Computed values

With PBEsol ΔSCF on HSE06 geometries, we obtain for an N atom (bonded to 4 Ga at 1.88 to 2.10 Å; 2.5 Å from the defect's centre; 3.6 Å into the GaN from the interface at the Ga face (0001) of GaN) at a Ga vacancy (charge -3; 6.1 Å into the GaN from the interface at the Ga face (0001) of GaN) in a stack of Al2O3 on GaN(0001) (remark: atoms' shifts narrowly missed their lab check; one small model of the interface; the glass has partly ordered) a final-state component of the N 1s CLS vs. the same atom in the defect-free cell of 0.10 eV.